Computed values

Ni_6 cluster on uncovered β-Mo2N(001), lowest form found, unreacted with the surface by DFT (PBEsol) (remark: the same calculation in r2SCAN+rVV10 missed its lab check; rests on an intact structure that is metastable against reacting with the surface) => energy to split into adsorbed clusters of 3 and 3 atoms 0.00 eV